Computed values

the gas-phase dissociative ionization e⁻ + SnH3(OH) → SnH3 + OH⁺ + 2 e⁻ was studied in B2GP-PLYP-D3(BJ)//ωB97X-D3(BJ) (remark: not checked against measurements), where its thermochemical onset at 0 K equals 16.77 eV. the gas-phase dissociative electron attachment e⁻ + RuCl(OH) → RuCl + OH⁻ was studied in ωB97M-V//ωB97X-D3(BJ) (remark: not checked against measurements), where its thermochemical onset at 0 K equals 1.92 eV. the gas-phase dissociative ionization e⁻ + RuCl3Br → RuCl3 + Br⁺ + 2 e⁻ was studied in PBE0-D3(BJ)//ωB97X-D3(BJ) (remark: not checked against measurements; a ground state's spin is unsure), where its thermochemical onset at 0 K equals 13.73 eV. Within ωB97M-V//ωB97X-D3(BJ), the gas-phase ion-pair formation e⁻ + WO2(OiPr)2 → WO(OiPr)2⁺ + O⁻ + e⁻ (remark: not checked against measurements) is found to have a thermochemical onset at 0 K of 12.36 eV. Within PBE0-D3(BJ)//ωB97X-D3(BJ), the gas-phase DI channel e⁻ + FeF(CO)3 → 2e⁻ + Fe(CO)3⁺ + F (remark: not checked against measurements; a ground state's spin is unsure) is found to have a thermochemical onset at 0 K of 11.39 eV. dissociative electron attachment to gas-phase InH3(AsH3) producing InH3⁻ and AsH3 was studied in CCSD(T)//ωB97X-D3(BJ) (remark: not checked against measurements), where its thermochemical onset at 0 K equals -0.26 eV. the gas-phase DEA channel Mo(PF3)5 + e⁻ → Mo(PF3)4 + PF3⁻ was studied in B2GP-PLYP-D3(BJ)//ωB97X-D3(BJ) (remark: not checked against measurements), where its thermochemical onset at 0 K equals 2.17 eV. the gas-phase dissociative electron attachment e⁻ + InCl(AsH3) → In(AsH3)⁻ + Cl was studied in r2SCAN-D4//ωB97X-D3(BJ) (remark: not checked against measurements), where its thermochemical onset at 0 K equals 3.87 eV. Within CCSD(T)//ωB97X-D3(BJ), the gas-phase ion-pair formation e⁻ + 1-C4H8 → allyl⁺ + CH3⁻ + e⁻ (parent molecule: 1-butene, allyl: allyl radical) (remark: not checked against measurements) is found to have a thermochemical onset at 0 K of 11.20 eV. the gas-phase dissociative ionization e⁻ + BiBr2 → BiBr⁺ + Br + 2 e⁻ was studied in CCSD(T)//ωB97X-D3(BJ) (remark: not checked against measurements), where its thermochemical onset at 0 K equals 10.18 eV. Within PBE0-D3(BJ)//ωB97X-D3(BJ), the gas-phase dissociative electron attachment e⁻ + SiMe3(OtBu) → SiMe3⁻ + OtBu (remark: not checked against measurements) is found to have a thermochemical onset at 0 K of 4.06 eV. Within PBE0-D3(BJ)//ωB97X-D3(BJ), the gas-phase ion-pair formation e⁻ + SbMe2(SMe) → SbMe2⁺ + SMe⁻ + e⁻ (remark: not checked against measurements) is found to have a thermochemical onset at 0 K of 8.35 eV. the AsH2 + Br⁻ channel of DEA to gaseous AsH2Br was studied in r2SCAN-D4//ωB97X-D3(BJ) (remark: not checked against measurements), where its thermochemical onset at 0 K equals -0.70 eV. the gas-phase ion-pair formation e⁻ + MeCN → CH2CN⁺ + H⁻ + e⁻ (parent molecule: acetonitrile) was studied in r2SCAN-D4//ωB97X-D3(BJ) (remark: not checked against measurements), where its thermochemical onset at 0 K equals 13.56 eV. Within r2SCAN-D4//ωB97X-D3(BJ), the gas-phase dissociative ionization e⁻ + ReO3(OMe) → ReO2(OMe) + O⁺ + 2 e⁻ (remark: not checked against measurements) is found to have a thermochemical onset at 0 K of 20.03 eV. Within ωB97M-V//ωB97X-D3(BJ), the gas-phase ion-pair formation e⁻ + AlH2Ph → AlH2⁺ + Ph⁻ + e⁻ (remark: not checked against measurements) is found to have a thermochemical onset at 0 K of 9.90 eV. Within B2GP-PLYP-D3(BJ)//ωB97X-D3(BJ), dissociative electron attachment to gas-phase Ru(C2H4)(CO)4 producing Ru(C2H4)(CO)3⁻ and CO (remark: not checked against measurements) is found to have a thermochemical onset at 0 K of -0.25 eV. the gas-phase dissociative electron attachment e⁻ + InMe(OH)2 → InMe(OH) + OH⁻ was studied in PBE0-D3(BJ)//ωB97X-D3(BJ) (remark: not checked against measurements), where its thermochemical onset at 0 K equals 2.00 eV. the gas-phase dissociative electron attachment e⁻ + Hdmpd → CH3C(CH)CH3 + CH3CCH2⁻ (parent molecule: 2,4-dimethyl-1,3-pentadiene) was studied in r2SCAN-D4//ωB97X-D3(BJ) (remark: not checked against measurements), where its thermochemical onset at 0 K equals 3.92 eV. Within r2SCAN-D4//ωB97X-D3(BJ), the gas-phase dissociative electron attachment e⁻ + GeMe3(OSiMe3) → GeMe2(OSiMe3) + CH3⁻ (remark: not checked against measurements) is found to have a thermochemical onset at 0 K of 3.28 eV. Within CCSD(T)//ωB97X-D3(BJ), the POBr2 + Br⁻ channel of DEA to gaseous POBr3 (remark: not checked against measurements) is found to have a thermochemical onset at 0 K of -0.47 eV. the polar dissociation of an isolated GeCl2Br molecule to GeCl2⁺ and Br⁻ by electron impact was studied in ωB97M-V//ωB97X-D3(BJ) (remark: not checked against measurements), where its thermochemical onset at 0 K equals 8.16 eV. the gas-phase reaction e + FeF2(CO)2 → FeF(CO)2 + F⁺ + 2e was studied in ωB97M-V//ωB97X-D3(BJ) (remark: not checked against measurements; a ground state's spin is unsure), where its thermochemical onset at 0 K equals 22.13 eV. Within B2GP-PLYP-D3(BJ)//ωB97X-D3(BJ), the polar dissociation of an isolated InHCl2 molecule to InHCl⁺ and Cl⁻ by electron impact (remark: not checked against measurements) is found to have a thermochemical onset at 0 K of 7.74 eV. Within r2SCAN-D4//ωB97X-D3(BJ), the gas-phase reaction e + GaH3(AsH3) → GaH2(AsH3) + H⁺ + 2e (remark: not checked against measurements) is found to have a thermochemical onset at 0 K of 16.91 eV. Within PBE0-D3(BJ)//ωB97X-D3(BJ), the reaction MoO(NH2)(g) + e⁻ → MoO(g) + NH2⁺(g) + 2e⁻ (remark: not checked against measurements) is found to have a thermochemical onset at 0 K of 15.00 eV. Within PBE0-D3(BJ)//ωB97X-D3(BJ), the gas-phase dissociative ionization e⁻ + TiCl(OMe) → TiCl⁺ + OCH3 + 2 e⁻ (remark: not checked against measurements) is found to have a thermochemical onset at 0 K of 11.69 eV. the gas-phase dissociative ionization e⁻ + GeH3(NHtBu) → GeH2(NHtBu) + H⁺ + 2 e⁻ was studied in r2SCAN-D4//ωB97X-D3(BJ) (remark: not checked against measurements), where its thermochemical onset at 0 K equals 16.83 eV. Within CCSD(T)//ωB97X-D3(BJ), the gas-phase dissociative electron attachment e⁻ + HfMe(OMe) → HfMe⁻ + OCH3 (remark: not checked against measurements) is found to have a thermochemical onset at 0 K of 5.17 eV. Within ωB97M-V//ωB97X-D3(BJ), the gas-phase dissociative electron attachment e⁻ + AlMe(dmae) → AlMe + dmae⁻ (dmae: 2-dimethylaminoethoxo) (remark: not checked against measurements) is found to have a thermochemical onset at 0 K of 2.14 eV. Within CCSD(T)//ωB97X-D3(BJ), the gas-phase ion-pair formation e⁻ + SiCl(NH3) → SiCl⁻ + NH3⁺ + e⁻ (remark: not checked against measurements) is found to have a thermochemical onset at 0 K of 9.73 eV. Within ωB97M-V//ωB97X-D3(BJ), the gas-phase EI fragmentation Ir(OAc)3 + e⁻ → [OAc]⁺ (rearrangement ion) + Ir(OAc)2 + 2e⁻ (remark: not checked against measurements) is found to have a thermochemical onset at 0 K of 11.06 eV.